Simulation summary

Crystal & Symmetry & System & Method & Result \\
\hline
YGaP2 & P-4m2 & on the lattice of InGaP2 & PBE & average distance from each atom to its closest neighbor 2.426 Å; mean bond length between the Y site and its 4 nearest neighbours 2.613 Å \\
Mg3SnO4 & Cmmm & on the lattice of Mg3ZnO4 & PBE & average distance from each atom to its closest neighbor 2.060 Å; mean bond length between the Sn site and its 6 nearest neighbours 2.296 Å \\
Sn2TiZrSe8 & - & 2D sheet, constrained to the ZrTiSn2S8 lattice & PBEsol & average distance from each atom to its closest neighbor 2.581 Å; thickness excluding van der Waals radii 3.340 Å; mean bond length between the Se site and its 3 nearest neighbours 2.641 Å \\
ThPd & Pnma & +1.5% biaxial strain in the (001) plane, other dimensions held & r²SCAN & average distance from each atom to its closest neighbor 3.011 Å; minimum first-shell coordination distance d_min of Th 3.035 Å; longest center-to-vertex distance in the Th coordination polyhedron 3.192 Å \\
Co3IrGeSi3 & Pm, No. 6 & constrained to the IrPt3GeSi3 lattice & PBEsol & average distance from each atom to its closest neighbor 2.402 Å; mean bond length between the Co site and its 10 nearest neighbours 2.674 Å \\
titanium monoarsenide & Fm-3m, No. 225 & -4.5% (001) biaxial strain, out-of-plane dimension fixed & PBE & average distance from each atom to its closest neighbor 2.478 Å; minimum first-shell coordination distance d_min of As 2.478 Å; longest center-to-vertex distance in the As coordination polyhedron 2.595 Å \\
NiPdPtFe & Pmmm, No. 47 & +2.4% (100) biaxial strain, out-of-plane dimension fixed & PBEsol & average distance from each atom to its closest neighbor 2.652 Å; minimum first-shell coordination distance d_min of Pd 2.652 Å; longest center-to-vertex distance in the Pd coordination polyhedron 2.750 Å \\
HfZrTiN3 & Imm2 & +1.5% biaxial strain in the (001) plane, other dimensions held & PBEsol & average distance from each atom to its closest neighbor 2.208 Å; minimum first-shell coordination distance d_min of Zr 2.250 Å; longest center-to-vertex distance in the Zr coordination polyhedron 2.292 Å \\
InGeSbTe4 & I-4m2, No. 119 & constrained to the GaGeSbTe4 lattice & PBEsol & average distance from each atom to its closest neighbor 2.890 Å; mean bond length between the In site and its 6 nearest neighbours 2.936 Å \\
inverse spinel magnesium orthostannate & Imma, No. 74 & under +1.5% shear between [010] and [001] & PBE & average distance from each atom to its closest neighbor 2.038 Å; minimum first-shell coordination distance d_min of O 2.004 Å; longest center-to-vertex distance in the O coordination polyhedron 2.141 Å \\
MoWSe2Te2 & Pm, No. 6 & under +3.6% shear between [100] and [010] & PBE+D3(BJ) & average distance from each atom to its closest neighbor 2.608 Å; minimum first-shell coordination distance d_min of Mo 2.513 Å; longest center-to-vertex distance in the Mo coordination polyhedron 2.893 Å \\
NbW2CN2 & P-6m2 & -2.4% biaxial strain in the (0001) plane, other dimensions held & PBEsol & average distance from each atom to its closest neighbor 2.155 Å; minimum first-shell coordination distance d_min of W 2.146 Å; longest center-to-vertex distance in the W coordination polyhedron 2.152 Å \\